With r²SCAN, we obtain for PuRu3B2 (space group P6/mmm) a net moment of 0.67 μB/atom.
With GGA-PBEsol, we obtain for GdAsSO2 (space group Cm) a net moment of 1.37 μB/atom.